{"compound": "tetragonal tantalum ruthenium boride (Ta₃Ru₅B₂)", "space_group": "No. 127", "system": "(100) facet", "method": "r²SCAN+rVV10", "surface energy [J/m²]": 3.5}
{"compound": "rhombohedral Mn-Co-Ga compound MnCo₂Ga₄", "space_group": "No. 166", "system": "neutral Mn-site vacancy (VMn)", "method": "DFT (r2SCAN)", "change of the net moment by a vacancy [μB]": 3.34}
{"compound": "monoclinic SOF₂", "space_group": "No. 14", "method": "r²SCAN+rVV10", "shear modulus [GPa]": 6, "Young's modulus [GPa]": 15}
{"compound": "tetragonal Sc-Mg-Zn compound ScMg₃Zn₄", "space_group": "No. 123", "method": "DFT (r2SCAN)", "bulk modulus [GPa]": 64}
{"compound": "orthorhombic zirconium aluminum carbide (Zr₄AlC₂)", "space_group": "No. 63", "system": "N interstitial defect (Nᵢ)", "method": "DFT (r2SCAN)", "binding energy of one added N atom [eV]": 2.39, "volume that one added N atom takes up [Å³]": 1.0, "change of the cell's net moment with one N atom added [μB]": 0.00}
{"compound": "tetragonal hafnium zirconium silicide (HfZr₅Si₄)", "space_group": "No. 83", "system": "(211) facet", "method": "DFT (r2SCAN)", "work function [eV]": 3.7}
{"compound": "HfSnO4", "space_group": "Cmmm", "method": "DFT (r2SCAN)", "depth of the self-trapped hole's level [eV]": 1.39, "hole self-trapping energy [eV]": 0.29, "depth of the level of a hole self-trapped on O [eV]": 1.39}
{"compound": "monoclinic Ba-Zn-Ga compound Ba₂ZnGa", "space_group": "No. 11", "method": "DFT (r2SCAN)", "remark": "the magnetic order is undecided", "largest atomic moment [μB]": 0.07, "magnetisation [T]": 0.05, "size of the spin polarisation at Fermi level [%]": 22}
{"compound": "ZnSn(BO3)2", "space_group": "R-3", "method": "r²SCAN+rVV10", "bulk modulus [GPa]": 176}
{"compound": "BaGaF5", "space_group": "P212121", "method": "DFT (r2SCAN)", "net moment [μB per atom]": 0.0}
{"compound": "tetragonal Tb-Zr-Al compound Tb₂ZrAl₉", "space_group": "No. 123", "method": "DFT (r2SCAN)", "remark": "4f moments left out", "net moment [μB per atom]": 0.0}
{"compound": "monoclinic AlNbO4", "space_group": "C2/m", "system": "(001) surface", "method": "band alignment (HSE06, as a correction to r²SCAN+rVV10)", "limiting barrier from rutile TiO2 by HSE06 [eV]": 0.00, "barrier for holes from rutile TiO2 by HSE06 [eV]": 0.00, "barrier for electrons from rutile TiO2 by HSE06 at the most stable face [eV]": 1.73}
{"compound": "trigonal scandium bismuth telluride (Sc₃Bi₂Te)", "space_group": "No. 164", "method": "DFT (r2SCAN)", "shear modulus [GPa]": 38, "Young's modulus [GPa]": 95}
{"compound": "(110)-oriented cubic Mn-Pt-Zn compound MnPtZn₂ surface", "space_group": "No. 225", "method": "DFT (r2SCAN)", "surface energy [J/m²]": 1.4}
{"compound": "orthorhombic barium bismuth oxide (Ba₃Bi₂O)", "space_group": "No. 55", "method": "r²SCAN+rVV10", "shear modulus [GPa]": 19, "Young's modulus [GPa]": 48}
{"compound": "Cd15PdO8Te8", "space_group": "C2", "method": "DFT (r2SCAN)", "largest atomic moment [μB]": 0.77, "magnetisation [T]": 0.00, "lead of parallel spins over the best other order [meV per magnetic atom]": -20}
{"compound": "rhombohedral GaAlAsP", "space_group": "No. 160", "method": "DFT (r2SCAN)", "density [g/cm³]": 3.90, "energy above competing phases [meV/atom]": 32, "cohesive energy [eV/atom]": 3.74}
{"compound": "tetragonal titanium tin oxide (TiSn₂O₆)", "space_group": "No. 136", "method": "hybrid DFT (HSE06)", "calculated band gap [eV]": 3.6}
{"compound": "LaMg7", "space_group": "Immm", "method": "r²SCAN+rVV10", "net moment [μB per atom]": 0.0}
{"compound": "rhombohedral indium phosphide (InP₃)", "space_group": "No. 166", "method": "DFT (r2SCAN)", "calculated band gap [eV]": 0.0}
{"compound": "cubic scandium cobalt carbide (ScCo₃C)", "space_group": "No. 221", "system": "(110) facet", "method": "r²SCAN+rVV10", "work function [eV]": 4.2}
{"compound": "TlSeS2", "space_group": "P1", "method": "vdW-DF3-opt2", "volume [Å³ per atom]": 28}
{"compound": "Co6H", "space_group": "P-3m1", "method": "DFT (r2SCAN)", "volume [Å³ per atom]": 10}
{"compound": "orthorhombic lanthanum mercury oxide (La₃HgO)", "space_group": "No. 74", "system": "(101) facet", "method": "r²SCAN+rVV10", "surface energy [J/m²]": 1.1}